| Formula | Space group | Theory | Volume [Å³ per atom] |
|---|---|---|---|
| zinc beryllium molybdenum nitride (ZnBeMo2N4) | No. 156 | r²SCAN | 9.6 |